Crystal; Symmetry; Case; Method; Remark; Result
CdP2Si chalcopyrite; -; Mn incorporated on the Cd sublattice, 1 in 10; mBJ; -; "total spin magnetic moment of the cell 5 Bohr magnetons; max. atomic spin moment ms 4.065 Bohr magnetons"
In4IrPtSc2; Amm2, No. 38; neutral Ir antisite on the In site (12-fold site), 24-atom cell, from the pure elements; SevenNet-l3i5 (machine-learned potential); -; defect formation energy 0.10 eV
MgHgSe2; Pmn21; -; r2SCAN; -; bulk modulus K 49 GPa
MoSe2Te2V; Pm, No. 6; ultrathin sheet, 1 layer; PET-OMat-S (machine-learned potential); doubtful: it includes the strain energy of another functional's geometry; E_form -0.47 eV atom⁻¹
C4Mo2TaW; P3m1, No. 156; (11-20) surface, 4.4 Å film; vdW-DF3-opt2; -; density of states N(E) averaged over approximately EF ± 0.2 eV 0.688 states/eV per atom
Ag2SnSbTe4; P2/m; neutral Ag-on-Sb antisite, 32-atom cell; PBEsol; -; density of states N(E) averaged over approximately EF ± 0.4 eV 0.402 states/eV per atom
Rh2NiAl; Fm-3m; -; PET-OMat-S (machine-learned potential); -; E_form -0.51 eV atom⁻¹
C2Hf4N3Nb; I4mm, No. 107; (110) surface, 4.5 Å film; PBEsol; -; vacuum work function 3.09 eV
Cu3NbS2Te2; Cmm2, No. 35; -; DD-RSH-CAM; -; "calculated largest eigenvalue gap in the neighborhood of the Fermi level 1.915 eV; calculated HOMO-LUMO energy gap ΔEHL 1.915 eV"
In3Sc2Zn3; Pmmm, No. 47; -; PBEsol; -; density of states N(E) averaged over approximately EF ± 0.4 eV 0.479 states/eV per atom
Ba2O6SnTi; Amm2, No. 38; neutral Ba self-interstitial, 30-atom cell, from the pure elements; HSE06; doubtful: it includes the strain energy of another functional's geometry; defect formation energy 9.48 eV
BaSrCdPBi; Cmc21; (010) surface, 17.0 Å film; r2SCAN; -; specific surface energy 0.82 J/m2